| Formula | Space group | Case | Method | Remark | Result |
|---|---|---|---|---|---|
| (1 0 -1) C<sub>5</sub>H<sub>10</sub>CuO<sub>6</sub> surface | No. 4 | terminated by H (out of H<sub>3</sub>O<sub>4</sub>), with H<sub>2</sub>O<sub>4</sub> (out of H<sub>3</sub>O<sub>4</sub>) and H beneath, from the bulk band edges | hybrid DFT (HSE06) | - | electron affinity (EA) 2.91 eV |
| Ga2TeS4 | I4/m | N on S's site | r2SCAN+rVV10 with HSE06 band edges | further charges may be stable | (0/-) thermodynamic transition level above the valence band edge 0.67 eV; (0/-) thermodynamic transition level below the conduction band edge 1.92 eV |
| (10-11) nine-layer rhombohedral barium ruthenium trioxide surface | - | Ba-terminated, with O beneath, from the bulk band edges | hybrid DFT (HSE06) | - | electron affinity (EA) 2.91 eV |
| (1 0 1) SrIrIn<sub>5</sub> surface | No. 123 | Sr-terminated, with In beneath | DFT (r2SCAN) | - | work function 2.52 eV |
| BaAgP<sub>3</sub>O<sub>9</sub> | No. 19 | Ba self-interstitial | r2SCAN with HSE06 band edges | further charges may be stable | (2+/+) thermodynamic transition level above the valence band edge 3.20 eV; (2+/+) thermodynamic transition level below the conduction band edge 1.93 eV; (+/0) thermodynamic transition level above the valence band edge 3.53 eV; (+/0) thermodynamic transition level below the conduction band edge 1.60 eV |
| (10-10) Ho<sub>3</sub>CuSiS<sub>7</sub> surface | No. 173 | S-terminated, with S and Ho beneath, from the bulk band edges | hybrid DFT (HSE06) | 4f levels left out | electron affinity (EA) 3.56 eV |
| K<sub>2</sub>TiO<sub>3</sub> (potassium metatitanate) | No. 63 | substitutional Cr on the Ti site | r2SCAN with HSE06 band edges | - | PL FWHM (300 K, electron capture, initial charge +1) 0.75 eV |
| GdOAt | No. 129 | - | r2SCAN+rVV10 | - | closest Gd–O contact distance 2.28 Å; closest Gd–At contact distance 3.46 Å |
| In<sub>4</sub>As<sub>3</sub>Se | No. 121 | copper dissolved at low concentration | r2SCAN+rVV10 | it replaces In | dissolution enthalpy under solute-saturated conditions -1.28 eV; relaxation volume ΔV<sub>rel</sub> -37.7 Å³ per solute atom |
| (1 0 0) elemental gallium-I surface | - | Ga-terminated, with Ga beneath | DFT (r2SCAN) | - | change in distance of the outermost Ga atoms from the slab midplane on relaxation -0.03 Å |
| (1 1 2) AgIn<sub>3</sub>As<sub>2</sub>S<sub>2</sub> surface | No. 115 | terminated by S (out of AsS), with In, As (out of AsS) and AgIn beneath, from the bulk band edges | r2SCAN+rVV10 | - | electron affinity (EA) 5.52 eV |
| Ge0.933Pt0.067Te | R3m | random alloy | r2SCAN+rVV10 | - | atomic volume 26.3 Å3/atom |